DFT results

Q: What does DFT (PBE) give for an isolated sheet of GaSe (gallium monoselenide)?
A: The electron affinity is 4.03 eV.

Q: What does DFT (PBEsol) give for a sheet of SnGeSe4?
A: The electron affinity is 5.52 eV.

Q: What does DFT (PBE) give for an isolated sheet of ordered Hf0.5Zr0.5SeTe (uniaxial ε = +6% along the shortest lattice translation)?
A: The electron affinity is 5.00 eV.

Task: estimate the PBE+D3(BJ) result for a sheet of Sb2SeTe2 (+3% biaxial strain in its plane) (remark: doubtful).
Answer: electron affinity 4.50 eV

Q: What does DFT (r2SCAN) give for an isolated sheet of As2SeS2 (biaxial in-plane strain ε = +2%)?
A: The electron affinity is 3.73 eV.

Task: estimate the DFT (PBEsol) result for an isolated sheet of ordered HfPtSe1.5S2.5.
Answer: electron affinity 4.77 eV

Q: What does DFT (PBE) give for an isolated sheet of SnO (tin(II) oxide)?
A: The electron affinity is 2.36 eV.

Q: What does hybrid DFT (HSE06) give for an isolated sheet of HfSnS4 (with the lattice vectors of HfSnSe4)?
A: The electron affinity is 6.08 eV.

Task: estimate the DFT (r2SCAN) result for an isolated sheet of SnMgO2 (remark: doubtful).
Answer: electron affinity 0.89 eV

Q: What does HSE06@PBE give for an isolated sheet of GeSb2SeTe3 (remark: doubtful)?
A: The electron affinity is 3.72 eV.

Q: What does r2SCAN+SOC give for an isolated sheet of ordered Hf0.5Zr0.5Se5 (biaxial in-plane strain ε = +1%)?
A: The electron affinity is 5.23 eV.

Task: estimate the DFT (LDA) result for an isolated sheet of ordered In0.375Ga0.625Se (biaxial in-plane strain ε = -2%) (remark: doubtful).
Answer: electron affinity 3.87 eV

Q: What does hybrid DFT (HSE06) give for an isolated sheet of ordered W0.5Mo0.5O3 (remark: doubtful)?
A: The electron affinity is 6.95 eV.

Q: What does DFT (PBE) give for an isolated sheet of PbO (plumbous oxide) (with the lattice vectors of SnO)?
A: The electron affinity is 1.83 eV.

Task: estimate the HSE06@PBE result for an isolated sheet of PtTe2 (platinum ditelluride) (biaxial in-plane strain ε = +1%).
Answer: electron affinity 3.93 eV

Q: What does DFT (PBEsol) give for an isolated sheet of BiSb3Se3Te3 (biaxial in-plane strain ε = +1.2%) (remark: doubtful)?
A: The electron affinity is 4.58 eV.